Simulation summary

Crystal, Symmetry, System, Theory, Remark, Result
isolated slab with 10 metal-atom layers built from bulk ferroelectric Pca21 HfO2 in the (101) orientation, -, "polar axis c, bare", r2SCAN on r2SCAN+rVV10 geometries, not checked against measurements; it may have no barrier to the lower form; only metastable, vacuum level offset ΔE_vac (positive polar face minus negative polar face) -3.57 eV
"lone H2O molecule on a substrate-free, pristine SiO2 sheet with the hexagonal bilayer structure", -, at the transition state for passing through, HSE06-D3(BJ) on r2SCAN+rVV10 geometries, -, calculated occupied–unoccupied gap at the Brillouin-zone centre (84-atom periodic sheet) 6.88 eV
wurtzite zinc(II) oxide, "P63mc, #186", "Ni incorporated on the Zn sublattice, charge +1, spin 3/2, about C3v symmetry, nucleus: O with 4 Zn at 1.96 to 2.00 Å, 3.22 Å from the atom with the most spin", DD-PBE0 on HSE06 geometries, -, Fermi contact hyperfine coupling a_iso of ¹⁷O 0.88 MHz; ¹⁷O anisotropic hfi parameter (A∥ − a)/2 -0.17 MHz; ¹⁷O CQ 0.19 MHz; Voronoi spin population of the atom -0.002 electrons
"a rearranged form of amorphous InGaZnO4 with OH, after replacing 1.7 OH per nm² by Br", -, 1.16 nm² cell, HSE06//r2SCAN+rVV10, one patch of a glass that a learned potential made, "change in the vacuum level from the unmodified surface, with potentials aligned deep in the slab 0.65 eV"
gas-phase DEA reaction WBr4 + e⁻ → WBr3⁻ + Br, -, -, CCSD(T)//ωB97X-D3(BJ), not checked against measurements, 0 K thermochemical threshold energy 1.09 eV
elementary step AlHCl2* + * → AlCl2* + H* on Ru(0001), -, -, rev-vdW-DF2, this method missed its lab check, "ETS − EIS, with the adsorbed reactant as initial state 0.07 eV; apparent activation barrier, referenced to the gas-phase reactant -2.86 eV"
amorphous Al2O3 with 7.2 OH per nm², -, "reaction WF6 → WF5* + F* at a full inhibitor layer of bis(dimethylamino)dimethylsilane (bound by SiMe2(NMe2)2 + H* → SiC4H12N* + C2H7N; 1.8 per nm²), 1.11 nm² cell, gas at 10 Pa", transition-state theory on optB88-vdW//r2SCAN+rVV10, "not checked against measurements; a product has no bond to the surface, and might desorb; a surface atom is drawn up, over an unknown barrier; from a constrained structure, not a true saddle; one patch of a glass that a learned potential made; other bonds change too; the slab has a lower form; the top may be a constrained point on the way into the layer; with estimated vibrations", base-10 logarithm of the reverse rate coefficient in s⁻¹ at 400 °C -2.2
Cu + I system (two neutral atoms in free space), -, lowest electronic state found, scalar-relativistic r2SCAN, -, highest occupied molecular orbital (HOMO) energy at r = 0.7 Å -1.79 eV; highest occupied molecular orbital (HOMO) energy at r = 0.8 Å -3.61 eV; highest occupied molecular orbital (HOMO) energy at r = 0.9 Å -5.68 eV; highest occupied molecular orbital (HOMO) energy at r = 1 Å -5.99 eV; highest occupied molecular orbital (HOMO) energy at r = 1.1 Å -6.38 eV; highest occupied molecular orbital (HOMO) energy at r = 1.2 Å -6.83 eV